Task: estimate the DFT-r2SCAN result for a Zn atom (bonded to 4 O; 2.36 Å from the defect) at interstitial H (charge +1; as a hydroxyl; nearest metals Zn at 2.4 Å, In at 2.8 Å, In at 2.8 Å, In at 2.9 Å and In at 3.2 Å) in amorphous In-Zn oxide (In:Zn = 2:1) (remark: such values missed their lab check; a learned potential made the glass).
Answer: ⁶⁷Zn quadrupole coupling C_Q (eQV_zz/h) 26.0 MHz and electric-field-gradient (EFG) asymmetry η 0.65